Computed values

- gaseous YCl3(thf)⁺, doublet, cation of: trichloro(tetrahydrofuran)yttrium: ωB97X-D3(BJ) zero-point vibrational energy 3.340 eV
- gaseous W(CO)5(PMe3)⁻, doublet, anion of: pentacarbonyl(trimethylphosphine)tungsten: ωB97X-D3(BJ) (remark: more diffuse functions might bind the anion more) zero-point vibrational energy 4.167 eV
- gaseous CoCp(thf), name: (cyclopentadienyl)(tetrahydrofuran)cobalt: ωB97X-D3(BJ) zero-point vibrational energy 5.524 eV
- gaseous LaCl2(OtBu), name: (tert-butoxo)dichlorolanthanum: ωB97X-D3(BJ) zero-point vibrational energy 3.470 eV
- gaseous Zr(OMe)4(PH3)⁺, doublet, in loosely held pieces, cation of: tetramethoxo(phosphine)zirconium: ωB97X-D3(BJ) zero-point vibrational energy 5.301 eV
- gaseous LaEt2(NH2)⁺, doublet, cation of: amidodiethyllanthanum: ωB97X-D3(BJ) zero-point vibrational energy 4.040 eV
- gaseous Cr(CO)4(NH3), name: amminetetracarbonylchromium: ωB97X-D3(BJ) zero-point vibrational energy 1.967 eV
- gaseous LaH(NEtMe)2⁻, doublet, anion of: bis(ethylmethylamido)hydridolanthanum: ωB97X-D3(BJ) zero-point vibrational energy 6.035 eV
- gaseous Cr(CO)4(PH3)⁺, quartet, cation of: tetracarbonyl(phosphine)chromium: ωB97X-D3(BJ) (remark: a ground state's spin is unsure) zero-point vibrational energy 1.604 eV
- gaseous YCl2(NiPr2), name: dichloro(diisopropylamido)yttrium: ωB97X-D3(BJ) zero-point vibrational energy 5.359 eV
- gaseous Fe(cod)⁺, quartet, cation of: (1,5-cyclooctadiene)iron: ωB97X-D3(BJ) zero-point vibrational energy 4.988 eV
- gaseous S(NEt2)2⁺, doublet, cation of: bis(diethylamido)sulfur: ωB97X-D3(BJ) zero-point vibrational energy 7.698 eV